First-principles data

DFT (r2SCAN) predicts that Rb4VO4 (P-1) has a computed gap between occupied and unoccupied bands at the sampled k-points (may overestimate the band gap, reported as 0 below 0.1 eV) of 0.17 eV.